crystal; space group; case; theory; result
Ti2Nb3CN4(010) surface; #71; 8.6-Å-thick slab; GGA-PBEsol; work function 3.14 eV
Cd2AsI; #156; atomically thin sheet, 1-layer; PBE+D3(BJ)+SOC; electron affinity 3.84 eV
BeZnSe2; P3m1; neutral Zn vacancy, 36-atom cell; GGA-PBEsol; "mean outward shift of the defect site's first shell of neighbours -0.179 Å; largest shift of a host atom 0.229 Å"
L12 AgAu3; #221; -; PET-OMat-S (machine-learned potential); volume 17.9 Å³/atom
ordered Al0.75Ga0.25Te0.5Se0.5; #156; -; DFT-LDA; formation energy -0.47 eV/atom
ordered GaP0.5Sb0.5; #156; -; GGA-PBE; "lattice constant a 4.132 Å; lattice constant c 6.833 Å"
ordered BiSbTe0.25Se2.75; #6; -; PBE+D3(BJ); "mean distance from Te to its 3 nearest neighbours 2.979 Å; mean distance from Se to its 3 nearest neighbours 2.902 Å"
RuPdGe2; P21; (100) surface, 4.9 Å film; GGA-PBE; electron affinity 4.50 eV
monoclinic AlGaO3; #12; -; WC; energy of mixing from Ga2O3 and Al2O3 in the C2/m structure 29.09 meV/atom
ordered BaHf0.25Ti0.25Zr0.5O3; #139; -; HSE; calculated band gap 3.90 eV
Ag2NiSn; P4/nmm; (100) surface, 8.4 Å film; r²SCAN; density of states within about 0.2 eV of the Fermi level 0.422 states/eV per atom
rock-salt GaN; #225; neutral interstitial oxygen, 32-atom host supercell, Ga-rich regime; MACE-MPA-0 (machine-learned potential); formation energy 1.04 eV